DFT results

Task: estimate the LDA result for B2Cl3I3 (space group Pm) (at 1.5 GPa).
Answer: average volume per atom 26.9 Å^3/atom

Q: What does WC give for InNiMg (space group I4mm)?
A: The average volume per atom is 16.5 Å^3/atom.

Q: What does r2SCAN give for PtPd3Lu4P4 (space group Fmm2)?
A: The average volume per atom is 18.0 Å^3/atom.

Q: What does BEEF-vdW give for VTa2WC3 (space group R3m)?
A: The average volume per atom is 11.5 Å^3/atom.